Computed values

According to rev-vdW-DF2, the reaction SiH(CH3)3* → SiH(CH3)2* + CH3* on Ir(111) precovered with 1.9 hfac per nm² (1.61 nm² cell, hfac: hexafluoroacetylacetonate) (remark: this method missed its lab check on clean surfaces' barriers; the barrier may be too high, as the path starts above the reactants' lowest state; further bonds break past the saddle) has an activation energy from the adsorbed reactant of 1.85 eV and a saddle-point energy with respect to the gaseous reactant of 1.26 eV.
According to PBEsol on HSE06 geometries, the hydrogen-vacancy pair (H_{i}–V_{O}) in zircon-type ZrSiO4 (charge -2, spin 1/2, about C1 symmetry, nucleus: Si with 3 O at 1.70 to 1.72 Å, 2.75 Å from the atom with the most spin) has a spin density integrated over the atom's Voronoi cell of 0.065 electrons.
According to RPBE//r2SCAN+rVV10, the etch step (*N)2SiF2 + HF(g) + HF(g) → (*N)SiF3 + *NH + HF(g) (HF breaking the Si-N back bond, with a second HF as the proton's relay; once the site has reacted with 1 HF; the site also has a dative bond to *NH2) on β-Si3N4(0001) with a mixed termination of 6.0 NH and 6.0 F per nm² (in-plane cell area of 1.50 nm²) (remark: r2SCAN+rVV10 missed its lab check on barriers; a higher saddle may lie on the way; a lower path may exist; other bonds change too) has an activation energy of the reverse reaction starting from the adsorbed products of 3.39 eV.
According to DD-PBE0 + transition-state theory with r2SCAN prefactors, the Cl_O defect in a-In-Zn-O (In/Zn = 1/5) (avg. over sites) (remark: a learned potential made the glass; not checked against measurements; a lower hop is often missed; one hop doesn't show how mobile it is) has a decimal logarithm of the per-second rate for Cl hopping to another site over the lowest barrier, charge +1, at 100 °C of -3.9, a decimal logarithm of the per-second rate for Cl hopping to another site over the lowest barrier, charge +1, at 250 °C of 0.9 and a decimal logarithm of the per-second rate for Cl hopping to another site over the lowest barrier, charge +1, at 400 °C of 3.5.